compound; space group; experiment; method; calculated band gap Eg [eV]
hexagonal SnTiNi2; P63/mmc, No. 194; SnTiNi2 (Heusler, Fm-3m): band gap 0 eV (a metal, no gap); HSE06 hybrid DFT; 0.00
tetragonal PdCo4Sc5; P4/mmm, No. 123; -; r2SCAN meta-GGA; 0.00